DFT results

hydroxylated α-Al2O3(0001) (15.3 bridging OH/nm²), Hf atom (in C6H17HfN2O; bonded to O and 2 N, and to 3 O of the surface) of the adsorbed product of the step O-Hf(NEtMe)3* + H2O → O-Hf(NEtMe)2(OH)* + HNEtMe (earlier: Hf(NEtMe)4 binds at O-H and loses NEtMe as HNEtMe), areal coverage of 0.73 per square nanometer by r2SCAN+rVV10 (remark: the product may have lower forms) → Hf-O bond distance 2.05 Å, shortest Hf-N bond distance 2.05 Å, largest bond length d(Hf–N) 2.09 Å, length of the shortest bond from hafnium to surface oxygen 2.05 Å, maximum Hf–O bond distance to the substrate 2.34 Å, height z (z = 0 at the top heavy atom of the adsorbate-free surface) 1.7 Å
bare W(110), reaction Mo(NMe2)4 → C8H23MoN4* + H* (by C-H scission; Mo(NMe2)4 = tetrakis(dimethylamido)molybdenum) at a full inhibitor layer of butanethiol (bound by BuSH → C4H9* + S* + ½ H2; 2.7 per nm²), 1.48 nm² cell by r2SCAN+rVV10 → TS bond length of the reacting C–H pair 1.56 Å, TS bond length of the reacting H–W pair 1.94 Å, TS bond length of the reacting C–W pair 3.10 Å
the aqueous cleavage of the Ge-Si bond of GeH(GeH3)2-SiH3 (a cluster model of SiGe) by HF, 3 further explicit waters, etchant at 1 mol/L, direct path with no adduct by PBE0-D3(BJ)/SMD//B3LYP-D4 (remark: this method missed its lab check; ωB97M-V's barriers for Ge and SiGe are far above those from measured etch rates) → Gibbs energy of activation at 25 °C taken as the largest increase from the reactants or any preceding minimum 196.9 kJ/mol, lg(k/s⁻¹) per bond from Eyring theory at 25 °C and c(etchant) = 1 mol/L -21.7
CCO* on Mo(111) by RPBE//rev-vdW-DF2 (remark: the same calculation in rev-vdW-DF2 missed its lab check) → formation energy referenced to gas-phase CH4, H2O and H2 2.26 eV
F on O's site in amorphous Ga2O3, at an O site originally bonded to Ga at 1.84 Å, Ga at 1.84 Å, Ga at 1.91 Å, Fermi level at the conduction band minimum, against ½F2 and ½O2 by HSE06 (relaxed in HSE06) (remark: a learned potential made the glass; not checked against measurements; one site in one model; may include the glass's own relaxation; the ion has left its site, so it's more like an interstitial near a neutral vacancy) → formation energy of the defect in the -1 charge state 0.39 eV
w-Al0.67Sc0.33N(0001) capacitor (V(001) electrodes, shorted, V = 0), 8 cation planes thick, ordered alloy with zigzag chains of the rarer cation, bcc V strained to fit the film, single domain, planes counted from the interface that the polarization points away from by r2SCAN+rVV10 (remark: not checked against measurements; the electrode is strained by up to 5.4%; an interface reacted) → layer-resolved out-of-plane cation–anion polar shift (cation layer 7) 0.47 Å, layer-resolved out-of-plane cation–anion polar shift (cation layer 8) -0.32 Å
bond scission of adsorbed CHCHCCH2O that gives CCHCCH2O* and H* on ruthenium (10-11) by rev-vdW-DF2 → transition-state C–H bond length for the bond being broken 1.59 Å, magnitude of the TS imaginary frequency with the slab atoms held fixed 802 cm-1, net atomic Bader charges summed over the adsorbate in the transition state -1.20 e, ZPE correction to the forward barrier -0.13 eV
Sn on Ga's site in free-standing monolayer GaTe by rev-vdW-DF2 (remark: such values missed their lab check) → E(+/0) - E_VBM 0.85 eV, E_CBM - E(+/0) 0.60 eV, charge-state transition energy E(+1/0) on the absolute vacuum scale -4.65 eV, E(0/-) - E_VBM 1.38 eV, E_CBM - E(0/-) 0.08 eV, charge-state transition energy E(0/-1) on the absolute vacuum scale -4.12 eV